bare NiSi (010) substrate (Pnma axes, b < a, c), surface Ni atom (bonded to 4 Si, and to Ga of the adsorbate; 0.1 Å below the adsorbate-free surface's top heavy atom) beside reacted GaMe3 (split into CH3Ga (on Ni and Si) and 2 × CH3 (on Si)), adsorption density 0.89 nm⁻²; r2SCAN on r2SCAN+rVV10 geometries (remark: the thin slab distorts; the surface is metastable, as it has a lower form; other products may be lower); Bader charge of Ni (ground state) -0.68 e; Bader charge of Ni (with the core hole, counting its charge) -0.26 e